Calculated properties

| formula | symmetry | method | bulk modulus B [GPa] |
|---|---|---|---|
| TaMo2 | P4/mmm | r2SCAN | 253 |
| trigonal Sr7Ba2 | P-31m | r2SCAN | 11 |
| Zr7S12 | P-1 | r2SCAN | 57 |
| FeP4 | C2221 | r2SCAN | 147 |